Calculations on the Ta-H pair (Ta on Cu's site and interstitial H) in Cu in Fm-3m (108-site supercell, 1.91 Å apart, sharing 3 host neighbours, H beside 3 Cu) with RPBE on rescaled r²SCAN geometries (remark: not checked against measurements) yield an E_bind (> 0 attractive, < 0 repulsive) of 0.010 eV.